DFT results

We ran r2SCAN meta-GGA on BaLa₂O₄ (Fd-3m, cubic) and found that its mean Bader charge (Ba) is 1.54 e, its mean Bader charge (La) is 2.08 e and its mean Bader charge (O) is -1.42 e.
We ran r2SCAN meta-GGA on Cr5CoIr6 (Immm) and found that its mean Bader charge (Cr) is 0.97 e, its mean Bader charge (Co) is 0.36 e and its mean Bader charge (Ir) is -0.87 e.
When NO₂PaRa (P4/mmm, tetragonal) is calculated with r2SCAN meta-GGA, the mean Bader charge (Ra) is 1.58 e, the mean Bader charge (Pa) is 2.74 e, the mean Bader charge (O) is -1.35 e and the mean Bader charge (N) is -1.62 e.
When AlGe₃La₂ (Imm2, orthorhombic) is calculated with r2SCAN meta-GGA, the mean Bader charge (La) is 1.42 e, the mean Bader charge (Al) is 0.89 e and the mean Bader charge (Ge) is -1.24 e.
We ran r2SCAN meta-GGA on Cr2Rh3Ir3 (P-6m2) and found that its mean Bader charge (Cr) is 1.07 e, its mean Bader charge (Rh) is -0.23 e and its mean Bader charge (Ir) is -0.48 e.
We ran r2SCAN meta-GGA on PdPt3 (Cmmm) and found that its mean Bader charge (Pd) is 0.16 e and its mean Bader charge (Pt) is -0.05 e.
We ran r2SCAN meta-GGA on NdPO4 (P21/c) and found that its mean Bader charge (Nd) is 2.36 e, its mean Bader charge (P) is 3.88 e and its mean Bader charge (O) is -1.56 e.
When AuI₄O₁₂Rb (C2, monoclinic) is calculated with r2SCAN meta-GGA, the mean Bader charge (Rb) is 0.90 e, the mean Bader charge (Au) is 1.27 e, the mean Bader charge (I) is 2.68 e and the mean Bader charge (O) is -1.07 e.
We ran r2SCAN meta-GGA on BiCa₂O₆Pt (P2₁/c, monoclinic) and found that its mean Bader charge (Ca) is 1.61 e, its mean Bader charge (Bi) is 2.12 e, its mean Bader charge (Pt) is 1.63 e and its mean Bader charge (O) is -1.16 e.
We ran r2SCAN meta-GGA on O₅PbRa₄ (I4, tetragonal) and found that its mean Bader charge (Ra) is 1.53 e, its mean Bader charge (Pb) is 1.07 e and its mean Bader charge (O) is -1.44 e.
When ThPoSe (Pnma) is calculated with r2SCAN+rVV10, the mean Bader charge (Th) is 2.07 e, the mean Bader charge (Po) is -0.92 e and the mean Bader charge (Se) is -1.16 e.
We ran r2SCAN meta-GGA on Ca3AuSi3 (C2/m) and found that its mean Bader charge (Ca) is 1.38 e, its mean Bader charge (Au) is -1.28 e and its mean Bader charge (Si) is -0.95 e.
When BaPd2SbP (I4/mmm) is calculated with r2SCAN meta-GGA, the mean Bader charge (Ba) is 1.31 e, the mean Bader charge (Pd) is -0.35 e, the mean Bader charge (Sb) is -0.21 e and the mean Bader charge (P) is -0.40 e.
We ran r2SCAN meta-GGA on InRu₅Ti₄ (P4/mmm, tetragonal) and found that its mean Bader charge (Ti) is 1.46 e, its mean Bader charge (Ru) is -1.25 e and its mean Bader charge (In) is 0.44 e.
When BiNiO₆Pt (P4₂nm, tetragonal) is calculated with r2SCAN+U, the mean Bader charge (Bi) is 2.56 e, the mean Bader charge (Ni) is 1.44 e, the mean Bader charge (Pt) is 1.89 e and the mean Bader charge (O) is -0.98 e.
We ran r2SCAN meta-GGA on LaCo5Ga7 (Imm2) and found that its mean Bader charge (La) is 1.39 e, its mean Bader charge (Co) is -0.19 e and its mean Bader charge (Ga) is -0.06 e.